Simulation summary

Within r2SCAN+rVV10, the reaction O-H* + SiH3(NiPr2) → O-SiH3* + HNiPr2 (first ligand exchange) on dried amorphous SiO2, with strained, exposed Si and 1.4 free OH per nm² (1.45 nm² cell) (remark: a more strongly bound state lies off this path; may bind too strongly, as part of the slab is held; one patch of a glass that a learned potential made; the gas binds more strongly elsewhere, from where a barrier would be higher) is found to have a zero-point correction to the activation barrier (from the adsorbed state) of 0.03 eV and a zero-point correction to the adsorption energy before reaction of 0.01 eV.